{"compound": "Ba2YGaTe5", "space_group": "Cmc21", "system": "K on Ba's site, site 4a at 0 0.13 0.36", "method": "HSE06", "remark": "further charges may be stable", "trap level E_t − E_v (−/+) [eV]": 0.07, "trap depth E_c − E_t (−/+) [eV]": 1.01}
{"compound": "orthorhombic CuPdSbS3", "space_group": "P2_12_12_1", "system": "substitutional nitrogen impurity at the sulfur site (N_S), Wyckoff position 4a (0.22, 0.13, 0.91)", "method": "DD-RSH-CAM", "trap level E_t − E_v (−/0) [eV]": 0.03, "trap depth E_c − E_t (−/0) [eV]": 1.40}
{"compound": "orthorhombic AgVO3·H2O", "space_group": "Pnma", "system": "substitutional strontium impurity at the silver site (Sr_Ag)", "method": "r²SCAN+rVV10 with HSE06 band edges", "trap level E_t − E_v (0/+) [eV]": 2.25, "trap depth E_c − E_t (0/+) [eV]": 1.08, "trap level E_t − E_v (−/0) [eV]": 2.84, "trap depth E_c − E_t (−/0) [eV]": 0.50}
{"compound": "orthorhombic Rb2AgNbS4", "space_group": "Fddd", "system": "niobium vacancy (V_Nb)", "method": "r²SCAN+rVV10 with HSE06 band edges", "remark": "further charges may be stable", "trap level E_t − E_v (0/+) [eV]": 1.63, "trap depth E_c − E_t (0/+) [eV]": 1.50, "trap level E_t − E_v (−/0) [eV]": 1.94, "trap depth E_c − E_t (−/0) [eV]": 1.20}
{"compound": "monoclinic C9H5N3", "space_group": "P2_1/c", "system": "hydrogen vacancy (V_H), Wyck. 4e, frac. coords [0.16, 0.6, 0.57]", "method": "HSE06", "trap level E_t − E_v (0/+) [eV]": 1.51, "trap depth E_c − E_t (0/+) [eV]": 1.61}
{"compound": "triclinic Bi6Ti3TeO18", "space_group": "P1", "system": "hydrogen at an interstitial site (H_i)", "method": "r²SCAN with HSE06 band edges", "remark": "further charges may be stable", "trap level E_t − E_v (−/+) [eV]": 2.80, "trap depth E_c − E_t (−/+) [eV]": 0.95}
{"compound": "orthorhombic SiP", "space_group": "Cmc2_1", "system": "substitutional selenium impurity at the phosphorus site (Se_P), Wyckoff position 4a (0, 0.0, 0.64)", "method": "r²SCAN+rVV10 with HSE06 band edges", "remark": "further charges may be stable", "trap level E_t − E_v (−/+) [eV]": 1.59, "trap depth E_c − E_t (−/+) [eV]": 0.28}
{"compound": "hexagonal LaSeF", "space_group": "P6_3/mmc", "system": "substitutional chlorine impurity at the selenium site (Cl_Se)", "method": "HSE06", "trap level E_t − E_v (0/+) [eV]": 2.61, "trap depth E_c − E_t (0/+) [eV]": 0.02}